Computed values

Compound & Symmetry & Case & Functional & Work function [eV] & measured \\
\hline
C1 Mo1 N2 Ta2 (010) surface & Amm2 & 9.1 Å thick film & r²SCAN & 4.5 & - \\
titanium (Ti) & - & slab cut parallel to the (10-10) plane, thickness of about 10 Å, with substitution of the outermost Ti by Ta & GGA-PBEsol & 4.9 & - \\
Heusler TiCo2Sn (110) surface & Fm-3m & 6.4 Å thick film & GGA-PBE & 4.0 & - \\
Cu2 Ni1 (111) surface & Fm-3m & 12.7 Å thick film & WC & 5.1 & - \\
ruthenium aluminide (RuAl) & - & slab cut parallel to the (110) plane, thickness of about 12 Å, with substitution of the outermost Al by Ti & r²SCAN & 4.8 & - \\
δ-WN & P-6m2 & (11-20) surface, 7.1 Å film & PW91 & 4.3 & WN (phase not stated): work function 5 eV \\
Fe1 Mo2 (001) surface & Fmmm & 19.3 Å thick film & PW91 & 4.6 & - \\
Cr2 S4 Ti1 (001) surface & C2/m & 5.3 Å thick film & GGA-PBEsol & 4.9 & - \\